Calculated properties

| formula | space group | case | functional | result |
|---|---|---|---|---|
| Si<sub>3</sub>H | - | 2D sheet, Cl-terminated in place of the outermost H | PBEsol | ionization energy 5.6 eV |
| TaRe | Cmmm | - | LDA | energy of formation -0.2 eV/atom |